DFT results

| Compound | System | Theory | Remark | Electron affinity χ [eV] |
|---|---|---|---|---|
| Po₃Bi₂ | two-dimensional crystal | HSEsol | - | 4.46 |
| AlGaSeS | two-dimensional crystal, two monolayers stacked with a 180° twist, selenium above sulfur | HSE06+D3 | doubtful | 3.21 |
| WSTe | two-dimensional crystal, two monolayers in the same orientation, sulfur above tellurium | HSE06@PBE | doubtful | 2.72 |
| GaTeSiAs | two-dimensional crystal, two monolayers stacked with a 180° twist, tellurium above arsenic | PBEsol+D3(BJ) | doubtful | 4.60 |
| LuOBr | two-dimensional crystal, parallel-stacked bilayer, Br on top of Br | r²SCAN+D4 | - | 3.22 |
| BSe | two-dimensional crystal, 180°-twisted bilayer, Se-on-Se stacking | MS-B86bl | - | 2.73 |
| Sb₂S₂Te | two-dimensional crystal, two monolayers in the same orientation, sulfur above antimony | HSE06+D3 | - | 4.73 |
| Sb2SSe2 | sheet, two layers, parallel, Se over Se | rev-vdW-DF2 | - | 5.08 |
| ZrSeHI | two-dimensional crystal | rev-vdW-DF2 | doubtful | 2.90 |
| ZnPbSeTe | two-dimensional crystal | HISS | doubtful | 4.30 |
| SiP | two-dimensional crystal, two monolayers stacked with a 180° twist, phosphorus above silicon | vdW-DF3-opt2 | - | 4.72 |
| NiO2 | sheet, two layers, turned 180°, O over O | r²SCAN+D3(BJ) | - | 6.99 |
| SnAt₂ | two-dimensional crystal, two monolayers stacked with a 180° twist, astatine above tin | rVV10 | - | 4.20 |
| NbS₂H | two-dimensional crystal | rev-vdW-DF2 | - | 4.48 |
| CrSCl | two-dimensional crystal, parallel-stacked bilayer, Cl on top of Cl | TM | doubtful | 5.47 |
| NpO₂F₂ | two-dimensional crystal, parallel-stacked bilayer, O on top of O | HSE03 | - | 6.22 |